Crystal, Symmetry, Case, Method, Remark, Result
180° ferroelectric domain wall lying in the (11-20) plane of wurtzite Al0.250Ga0.750N, -, "a-plane (armchair) inversion domain boundary, one random occupation of 240 lattice sites", r2SCAN on r2SCAN+rVV10 geometries, not checked against measurements, "wall energy 362 mJ/m²; mean barrier for the wall to move one step, held flat 341 mJ/m²"
reaction Ru(C2H5)Cp(CO)2* → Ru(CH3CH)Cp(CO)2* + H* on Ru(10-15), -, -, r2SCAN+rVV10//rev-vdW-DF2, the same calculation in rev-vdW-DF2 missed its lab check, activation barrier from the adsorbed reactant 0.71 eV; energy of the transition state relative to the gas-phase reactant -3.30 eV
zinc blende AlN with B on 6.25% of the cation sites, -, "stress-free, one quasi-random Al45B3N48 cell", LDA, not checked against measurements, energy relative to the wurtzite phase 42.9 meV per formula unit
rocksalt MgO with 1 Mg replaced by Be in a supercell of 16 formula units, -, "(111) film clamped to the lattice of NbN, space group Cm, pseudocubic axes a ≤ b ≤ c, single domain at 0 K and fixed strain", r2SCAN+rVV10 with PBEsol's Born charges and ε∞, "this method missed its lab check; r2SCAN+rVV10 misses the rise in permittivity seen in real (Be,Mg)O films", lowest principal static permittivity 12.2; middle principal static permittivity 12.8; highest principal static permittivity 13.4
the gas-phase ion-pair formation e⁻ + SiF(OMe) → Si(OMe)⁺ + F⁻ + e⁻, -, -, ωB97M-V//ωB97X-D3(BJ), not checked against measurements, thermochemical threshold energy at 0 K 9.28 eV
atomic H adsorbed on Al/Sc-terminated Al3Sc(111) precovered with 14.6 N per nm², -, 1.16 nm² cell, rev-vdW-DF2, this method missed its lab check on clean surfaces; the surface itself rearranges; the layer rearranges into a lower form than its reference; may include a further rebuilding of the surface, formation energy (against H2(g)) -0.89 eV; change in adsorption energy from the clean surface (positive if weaker) -0.46 eV
a shorted capacitor of tetragonal (P4mm) PbZr0.5Ti0.5O3 (001) between Al(001) electrodes, -, "17 cation planes thick, ending in PbO, ordered alloy, fcc Al strained to fit the film, abrupt single-domain model, at the interface that the polarization points toward", r2SCAN+rVV10, not checked against measurements; an electrode reconstructed, distance from the film's outermost cations to the electrode's first plane 2.47 Å; buckling of the electrode's first plane 1.09 Å; Bader charge of the nearer half of the electrode 2.22 e/nm²; mean Bader charge of the film's outermost O -1.33 e; greatest height of the film's O beyond its outermost cations -0.15 Å
Rh, Fm-3m, "Li migration by the vacancy mechanism, on Rh's site, paired with a vacancy of Rh", optB86b-vdW on r2SCAN geometries, the same calculation in r2SCAN missed its lab check on differences between solutes, activation energy of diffusion with equilibrium vacancies 3.65 eV; activation energy of diffusion at a fixed vacancy concentration 1.60 eV
Si, -, "tantalum interstitial defect, charge 0, spin 1/2, about C3v symmetry, nucleus: Si with 4 Si at 2.36 Å, 5.93 Å from the atom with the most spin, mean of 3 alike", r2SCAN on HSE06 geometries, sensitive to the k-mesh, net spin on the atom (in its Voronoi cell) 0.007 electrons
wurtzite-type GaN containing Ge at 18.8% of cation sites and charge-balancing cation vacancies at 6.25% of cation sites, -, "σ = 0, Ga36Ge9N48 SQS (one configuration), homogeneous P reversal, wurtzite → h-BN-like → inverted wurtzite", PBEsol, not checked against measurements, "switching barrier 376.1 meV per formula unit; energy of the reversed state relative to the start, with the dopants left in place 7.6 meV per formula unit; spontaneous polarization (half the charge switched along c) 135.0 μC/cm²"
gas-phase abstraction Ir(EtCp)(cod) + H → Ir(cyclo[CH2CH2CHCHCH2CHCHCH])(EtCp) + H2, -, "cod: 1,5-cyclooctadiene", ωB97X-D3(BJ), -, reaction entropy at 298 K and 1 bar 26.1 J/(mol K); zero-point contribution to the reaction enthalpy -11.7 kJ/mol
alpha-Al2O3, #167, "oxygen-site phosphorus, net magnetization 1 μB (q = 0), 0 μB (q = -1)", r2SCAN, "such barriers missed their lab check, and real ones can be far lower", classical capture barrier from the configuration-coordinate curves (electron capture at charge 0) 1.13 eV; Marcus capture barrier (electron capture at charge 0) 1.16 eV; classical capture barrier from the configuration-coordinate curves (hole capture at charge -1) 1.59 eV; Marcus capture barrier (hole capture at charge -1) 1.37 eV
InGaZnO4 in the amorphous phase, -, "Ga atom (bonded to 4 O; 3.94 Å from the defect) at an O vacancy holding one H (charge +1; as H on metal; the missing O was bonded to 1 In, 1 Ga and 2 Zn; nearest metals Ga at 1.9 Å, In at 2.3 Å, Zn at 2.6 Å, Zn at 3.1 Å and In at 3.6 Å)", r2SCAN, such values missed their lab check; a learned potential made the glass; includes a lasting rearrangement of the glass, quadrupole coupling C_Q of ⁷¹Ga 17.9 MHz; field-gradient asymmetry η 0.27
"clean Si(001)-2x1, Ge top layer", -, "reaction GeH4(g) → GeH3* + H* (dissociative adsorption) at the two atoms of one dimer (bare Ge and bare Ge), periodic surface cell, 2.36 nm²", transition-state theory on r2SCAN+rVV10, this method missed its lab check on barriers, "log10 of the rate of crossing the barrier in s⁻¹ (from the gas at 1 Torr, per free site, 400 °C) 1.0; log10 of the rate of crossing the barrier in s⁻¹ (from the gas at 1 Torr, per free site, 600 °C) 1.5; log10 of the rate of crossing the barrier in s⁻¹ (from the gas at 1 Torr, per free site, 800 °C) 1.9; log10 of the rate of crossing the barrier in s⁻¹ (from the gas at 1 Torr, per free site, 1000 °C) 2.2; log10 of the rate constant of crossing the barrier in s⁻¹ (from the adsorbed state, 400 °C) 7.6; log10 of the rate constant of crossing the barrier in s⁻¹ (from the adsorbed state, 600 °C) 8.6"
isolated neutral Ti–Tl diatomic system, -, "zero of energy at infinitely separated atoms, lowest electronic state obtained", scalar-relativistic MP2, "not checked against measurements; lacks spin-orbit coupling, which matters here", interaction energy (1.1 Å apart) 119.7 eV; interaction energy (1.2 Å apart) 80.21 eV; interaction energy (1.3 Å apart) 54.24 eV; interaction energy (1.4 Å apart) 36.95 eV; interaction energy (1.5 Å apart) 25.27 eV; interaction energy (1.6 Å apart) 17.33 eV
the reaction cyclo[CCH2CH2CHCH(O)CH2CH2CH]* → cyclo[CCCH2CH2CH(O)CHCH2CH2]* + H* on Ir(211), -, -, harmonic transition-state theory on optB88-vdW//rev-vdW-DF2, the same calculation in rev-vdW-DF2 missed its lab check on barriers, "log10 of the forward rate constant in s⁻¹ (200 °C) 10.0; log10 of the forward rate constant in s⁻¹ (300 °C) 10.6; log10 of the forward rate constant in s⁻¹ (400 °C) 10.9; log10 of the backward rate constant in s⁻¹ (300 °C, per site at unit coverages) 5.5"
3-layer stack of MoSi2N4 in AbBcBbA CaAbAaC AbBcBbA stacking, -, "anion positions in capital letters, lowest atomic plane first", rev-vdW-DF2 with spin-orbit coupling, not checked against measurements, mean electrostatic potential at layer 2's atoms minus layer 1's (from the bottom) -128.4 mV; mean electrostatic potential at layer 3's atoms minus layer 2's (from the bottom) 128.4 mV
dissociation of adsorbed CH3O into HCHO* and H* on Al-terminated θ-CuAl2(001), -, -, harmonic transition-state theory on RPBE//rev-vdW-DF2, -, "log10 of the forward rate constant in s⁻¹ (200 °C) -4.8; log10 of the forward rate constant in s⁻¹ (300 °C) -2.0; log10 of the forward rate constant in s⁻¹ (400 °C) 0.0; log10 of the backward rate constant in s⁻¹ (300 °C, per site at unit coverages) 0.1"
"anatase TiO2:Al (4 Al replacing Ti, 2 O vacancies, 16-formula-unit cell)", -, "lowest-energy arrangement identified, zero stress, space group P-1, ideal anatase cell setting with a ≤ b", r2SCAN+rVV10, not checked against measurements; a lower form of the anatase cell exists, lattice constant a 3.520 Å; lattice constant b 3.806 Å; lattice constant c 9.989 Å; volume per formula unit 33.15 Å³; largest deviation of a cell angle from 90° 7.9 degrees
180° (110) wall between ferroelectric domains of Pca21 orthorhombic Hf0.5Zr0.5O2, -, "with the tetragonal pattern kept and the polar layers in register, cations ordered in planes that alternate along c", r2SCAN+rVV10, not checked against measurements, "calculated band gap (of a single domain, on the supercell's k-mesh) 4.52 eV; calculated band gap (with the walls, on the supercell's k-mesh) 4.35 eV; valence band edge relative to a single domain's 0.15 eV; conduction band edge relative to a single domain's -0.02 eV"
monoclinic HfO2, P21/c, "interstitial H next to interstitial N, in its lowest form at each charge", r2SCAN, the pair may not be bound; the supercell may bias an open shell's anisotropy; not checked against measurements, "lowest principal value of the elastic dipole (positive if it expands the crystal) (charge +3, Fermi level at the valence band top) 3.5 eV; middle principal value of the elastic dipole (positive if it expands the crystal) (charge +3, Fermi level at the valence band top) 11.8 eV; highest principal value of the elastic dipole (positive if it expands the crystal) (charge +3, Fermi level at the valence band top) 16.7 eV"
SiClF3 on the Si-terminated (110) surface of Mo3Si, -, -, rev-vdW-DF2, -, zero-point energy change on adsorption 0.02 eV; net Bader charge on the adsorbate -0.06 e; work function change on adsorption (one adsorbate per 1.35 nm²) -0.03 eV; highest harmonic wavenumber of the adsorbate 963 cm-1
diamond (C), -, "vacancy, lowest-energy structure taken separately for each charge", DD-r2SCAN, the spin is unsure, transition level above valence band (+1/0) 0.67 eV; pressure coefficient of the transition level's height above the valence band (+1/0) 1 meV/GPa; pressure coefficient of the transition level's depth below the conduction band (+1/0) 4 meV/GPa
ferroelectric LiTaO3, #161, lithium-site ruthenium, G0W0 from r2SCAN + r2SCAN relaxation energies, less sure for a partly filled d or f shell; the host's gap is unsure; not converged with the cell's size; not checked against measurements, transition level above valence band (+2/+1) 3.17 eV
gaseous TaCl3(OMe), -, name: trichloro(methoxo)tantalum, binary-encounter-Bethe (BEB) theory on Hartree-Fock orbitals with an ωB97M-V threshold, not checked against measurements; Hartree-Fock's electronic state may differ from DFT's, peak total electron-impact ionization cross section 17.0 Å²; electron energy at the peak of the ionization cross section 76 eV
monoclinic As2Se3, #12, carbon interstitial defect, HSE06, a lower state may be missing; a charge may not be stable; this method missed its lab check, highest stable charge 4 e
aqueous [Co(C2H4NO2)2(H2O)2], -, "octahedral, quartet, ligand bound by 2 amine N and 2 carboxyl O; ligand, in any protonation state: glycinate", B3LYP-D4/C-PCM with no outer waters, -, bond length from Co to the ligand's carboxyl O 2.095 Å; bond length from Co to the ligand's amine N 2.141 Å; shortest bond length from Co to water 2.188 Å; longest bond length from Co to water 2.198 Å
gaseous InMe(OH2), -, name: aqua(methyl)indium, r2SCAN-D4//ωB97X-D3(BJ), not checked against measurements, vertical ionization energy 6.97 eV; adiabatic ionization energy 6.64 eV; adiabatic electron affinity (the anion is in loosely held pieces) 0.35 eV; anion vertical detachment energy (the anion is in loosely held pieces) 0.61 eV
gaseous CH2SH⁻, -, "singlet, anion of: sulfanylmethyl radical", ωB97X-D3(BJ), -, zero-point energy 0.854 eV; lowest harmonic wavenumber 547 cm-1; highest harmonic wavenumber 3083 cm-1
gas-phase reaction Ti(vinyl)(OMe)3 → Ti(OMe)3 + vinyl, -, -, a collision-limit estimate on r2SCAN-D4//PBE0-D3(BJ), not checked against measurements, log10 of an upper bound on the high-pressure rate constant in s⁻¹ (200 °C) -9.4; log10 of an upper bound on the high-pressure rate constant in s⁻¹ (300 °C) -4.1; log10 of an upper bound on the high-pressure rate constant in s⁻¹ (400 °C) -0.4
pseudomorphic Pd/Fe(100), -, -, r2SCAN+rVV10, this method missed its lab check on wetting, binding energy per atom of the first monolayer against free atoms (positive if bound) 5.13 eV; energy per atom to bury the first monolayer under the substrate's top layer 0.61 eV
chlorine adatom on free-standing single-layer phosphorene, -, -, rev-vdW-DF2, not checked against measurements, binding energy of the free neutral atom to the sheet (positive if bound) 1.81 eV